According to r²SCAN+D3(BJ)-ATM, CdZn2In2O6 (space group R3m, No. 160) (-1.5% (11-20) biaxial strain) has a strain-induced change in total energy of 3.222 meV atom⁻¹ and a direction-averaged in-plane stress σip (positive for tension) of -2.539 GPa.

According to rev-vdW-DF2, ZnGeSe2 (space group P3m1) has a frequency of the lowest Γ-point optical mode (negative values denote imaginary frequencies) of 45.18 cm⁻¹.

At the r²SCAN+D3(BJ) level, HgPtCl6 (space group C2/m) (remark: without LO-TO splitting) shows a highest Γ-point phonon frequency of 337 cm⁻¹.

At the EAM (force field) level, AgNi7 (space group P4/mmm, No. 123) shows an elastic tensor component C44 of 77.11 GPa, a ν (Hill average) of 0.315, a polycrystalline longitudinal sound velocity of 4.945 km/s, a polycrystalline transverse sound velocity of 2.567 km/s and a θD from elastic constants of 375.6 K.

At the r²SCAN+rVV10 level, CaSnCl4 (space group C2/m) shows a V/N of 28.6 Å³ per atom.

According to PET-OMat-S (machine-learned potential), SrNiCuZn (space group R3m) has an elastic tensor component C44 of 12.42 GPa, a ν (Hill average) of 0.308, a polycrystalline longitudinal sound velocity of 3.916 km/s, a polycrystalline transverse sound velocity of 2.061 km/s and a θD from elastic constants of 251.2 K.

According to r²SCAN, Ge4S5O3 (space group P1, No. 1) (remark: doubtful: two programs disagree under PBEsol) has a mean O–neighbor distance (2 nearest neighbors) of 1.769 Å.

At the r²SCAN+rVV10 level, B7N2P4As (space group R3m, No. 160) shows a V/N of 10.3 Å³ per atom.